First-principles data

[rev-vdW-DF2] α-cristobalite SiO2(101) slab bearing 4.9 single silanols (≡Si-OH) per square nanometer of surface, band of the O-H stretch of weakly hydrogen-bonded OH bonded to Si (the lower in wavenumber of 2 such; one mode per cell) at the reacting site after the step O-H* + BCl3 → O-BCl2* + HCl, 1.6 nm² cell (remark: not checked against measurements; the product may have lower forms): IR band intensity per simulation cell (electric field along the surface normal) = 120 km/mol